According to PBE, zirconium titanate (space group P-4m2, tetragonal) has a V/N of 10.9 Å3/atom.

According to optB88-vdW, TaWCr2P4 (space group Amm2, orthorhombic) (applied [100]–[010] shear of +4.5%) has a N(E) within ~0.2 eV of EF of 0.439 states/eV per atom, an E_strained − E_unstrained of 15.07 meV atom⁻¹ and a stress in shear of 7.621 GPa.

According to PBEsol+SOC, a free-standing 2D crystal of HgSiCSe (under an in-plane biaxial strain of +3%) has a work function Φ of 4.47 eV.

At the SevenNet-0 (machine-learned potential) level, ScZrC2 (space group R-3m, rhombohedral) shows a ΔEf of -0.64 eV/atom.